{"formula": "SrScBi", "sg": "I4/mmm", "xc": "r²SCAN+rVV10", "wavelength at the reflectance minimum [nm]": 730, "reflectivity at the bottom of the spectral dip [%]": 24}
{"formula": "Y₃Cu₄Ge₄", "sg": "Immm, No. 71", "xc": "DFT-r2SCAN", "wavelength at the reflectance minimum [nm]": 540, "reflectivity at the bottom of the spectral dip [%]": 44}
{"formula": "MgTiPdZn", "sg": "F-43m, No. 216", "xc": "DFT-r2SCAN", "wavelength at the reflectance minimum [nm]": 420, "reflectivity at the bottom of the spectral dip [%]": 35}
{"formula": "Sr3IrGa", "sg": "Pmmn", "xc": "DFT-r2SCAN", "wavelength at the reflectance minimum [nm]": 500, "reflectivity at the bottom of the spectral dip [%]": 40}
{"formula": "BaCu", "sg": "R-3m", "xc": "r²SCAN+rVV10", "wavelength at the reflectance minimum [nm]": 440, "reflectivity at the bottom of the spectral dip [%]": 36}
{"formula": "ScNb₃C₄", "sg": "Cmmm, No. 65", "xc": "DFT-r2SCAN", "wavelength at the reflectance minimum [nm]": 660, "reflectivity at the bottom of the spectral dip [%]": 33}
{"formula": "Ag₆SF₅", "sg": "C2/m, No. 12", "xc": "DFT-r2SCAN", "wavelength at the reflectance minimum [nm]": 460, "reflectivity at the bottom of the spectral dip [%]": 13}
{"formula": "La₃CoIn", "sg": "R-3c, No. 167", "xc": "DFT-r2SCAN", "wavelength at the reflectance minimum [nm]": 400, "reflectivity at the bottom of the spectral dip [%]": 45}
{"formula": "MgPt₂In₂", "sg": "Pmmn, No. 59", "xc": "DFT-r2SCAN", "wavelength at the reflectance minimum [nm]": 420, "reflectivity at the bottom of the spectral dip [%]": 39}
{"formula": "Sc₃Pd₄", "sg": "R-3, No. 148", "xc": "DFT-r2SCAN", "wavelength at the reflectance minimum [nm]": 410, "reflectivity at the bottom of the spectral dip [%]": 40}
{"formula": "NbPd₃", "sg": "P6₃/mmc, No. 194", "xc": "DFT-r2SCAN", "wavelength at the reflectance minimum [nm]": 480, "reflectivity at the bottom of the spectral dip [%]": 60}
{"formula": "Sr₂Rh₃PdBi₄", "sg": "P-4m2, No. 115", "xc": "r²SCAN+rVV10", "wavelength at the reflectance minimum [nm]": 390, "reflectivity at the bottom of the spectral dip [%]": 30}
{"formula": "CaPt₄Tl", "sg": "F-43m, No. 216", "xc": "DFT-r2SCAN", "wavelength at the reflectance minimum [nm]": 510, "reflectivity at the bottom of the spectral dip [%]": 54}
{"formula": "Mn₃Ni", "sg": "P4/mmm, No. 123", "xc": "DFT-r2SCAN", "wavelength at the reflectance minimum [nm]": 620, "reflectivity at the bottom of the spectral dip [%]": 41}
{"formula": "LaPdAg", "sg": "Pmma, No. 51", "xc": "DFT-r2SCAN", "wavelength at the reflectance minimum [nm]": 610, "reflectivity at the bottom of the spectral dip [%]": 41}
{"formula": "Ca₂NiZn", "sg": "P2₁/m, No. 11", "xc": "DFT-r2SCAN", "wavelength at the reflectance minimum [nm]": 470, "reflectivity at the bottom of the spectral dip [%]": 55}
{"formula": "TiCuAu₂", "sg": "Pmmn, No. 59", "xc": "DFT-r2SCAN", "wavelength at the reflectance minimum [nm]": 490, "reflectivity at the bottom of the spectral dip [%]": 44}
{"formula": "SrZnGa", "sg": "C2/m, No. 12", "xc": "DFT-r2SCAN", "wavelength at the reflectance minimum [nm]": 440, "reflectivity at the bottom of the spectral dip [%]": 50}
{"formula": "Li₂RhPtCd₂In₂", "sg": "P-4m2, No. 115", "xc": "DFT-r2SCAN", "wavelength at the reflectance minimum [nm]": 470, "reflectivity at the bottom of the spectral dip [%]": 41}
{"formula": "SrNi₄Ge₂", "sg": "I4/mcm, No. 140", "xc": "DFT-r2SCAN", "wavelength at the reflectance minimum [nm]": 400, "reflectivity at the bottom of the spectral dip [%]": 34}
{"formula": "YRhZn", "sg": "Cmcm, No. 63", "xc": "DFT-r2SCAN", "wavelength at the reflectance minimum [nm]": 480, "reflectivity at the bottom of the spectral dip [%]": 45}
{"formula": "La₄NBrCl₄", "sg": "C2/m, No. 12", "xc": "r²SCAN+rVV10", "wavelength at the reflectance minimum [nm]": 480, "reflectivity at the bottom of the spectral dip [%]": 11}
{"formula": "CrRhZnGa", "sg": "F-43m, No. 216", "xc": "DFT-r2SCAN", "wavelength at the reflectance minimum [nm]": 690, "reflectivity at the bottom of the spectral dip [%]": 43}
{"formula": "YOsGeSi", "sg": "P2₁/m, No. 11", "xc": "DFT-r2SCAN", "wavelength at the reflectance minimum [nm]": 570, "reflectivity at the bottom of the spectral dip [%]": 39}
{"formula": "CuAgAu₂", "sg": "I4/mmm, No. 139", "xc": "DFT-r2SCAN", "wavelength at the reflectance minimum [nm]": 430, "reflectivity at the bottom of the spectral dip [%]": 42}
{"formula": "TaNb₄Sn", "sg": "C2/m, No. 12", "xc": "DFT-r2SCAN", "wavelength at the reflectance minimum [nm]": 400, "reflectivity at the bottom of the spectral dip [%]": 51}
{"formula": "BaIr₂P₂", "sg": "I4/mmm, No. 139", "xc": "DFT-r2SCAN", "wavelength at the reflectance minimum [nm]": 460, "reflectivity at the bottom of the spectral dip [%]": 33}
{"formula": "Tl₃Pb₄", "sg": "I4/mmm, No. 139", "xc": "DFT-r2SCAN", "wavelength at the reflectance minimum [nm]": 700, "reflectivity at the bottom of the spectral dip [%]": 69}
{"formula": "Sc2Ru5B2Sb", "sg": "P4/mbm", "xc": "DFT-r2SCAN", "wavelength at the reflectance minimum [nm]": 630, "reflectivity at the bottom of the spectral dip [%]": 42}
{"formula": "SrSc2Ga4", "sg": "Immm", "xc": "DFT-r2SCAN", "wavelength at the reflectance minimum [nm]": 520, "reflectivity at the bottom of the spectral dip [%]": 40}
{"formula": "HfCr2Al4", "sg": "I4/mmm", "xc": "DFT-r2SCAN", "wavelength at the reflectance minimum [nm]": 520, "reflectivity at the bottom of the spectral dip [%]": 45}
{"formula": "VWFe₂", "sg": "P4/mmm, No. 123", "xc": "DFT-r2SCAN", "wavelength at the reflectance minimum [nm]": 530, "reflectivity at the bottom of the spectral dip [%]": 48}